Within HSE06 hybrid DFT, a vacant nitrogen site neighboring an yttrium substitutional on aluminum in aluminium nitride (AlN) (charge -2, spin 1/2, about Cs symmetry, nucleus: N with 4 Al at 1.86 to 1.94 Å, 4.19 Å from the atom with the most spin, mean of 2 alike) is found to have an atomic p spin population ρp (PAW sphere) of 0.007 electrons. Within HSE06 hybrid DFT, an oxygen self-interstitial neighboring a silicon substitutional on hafnium in orthorhombic hafnium(IV) oxide (HfO2) [Pca21, No. 29] (charge +1, spin 1/2, about C1 symmetry, nucleus: O with 4 Hf at 2.10 to 2.27 Å, 3.47 Å from the atom with the most spin) (remark: the electron may be partly the host's own) is found to have an atomic p spin population ρp (PAW sphere) of 0.024 electrons.